Q: What does MACE-MPA-0 (machine-learned potential) give for cubic SrZrO3?
A: The E − E(Imma) is 50.09 meV/atom.

Q: What does r²SCAN give for Ca3GeS in Pm-3m, No. 221?
A: The E − E(Imma) is 178.3 meV/atom.

Q: What does r²SCAN give for tetragonal SrSnO3 in I4/mcm?
A: The E − E(Imma) is 2.99 meV/atom.

Q: What does GGA-PBEsol give for TaW in Cmmm (remark: doubtful: it includes the strain energy of another functional's geometry)?
A: The E − E(Imma) is 38.62 meV/atom.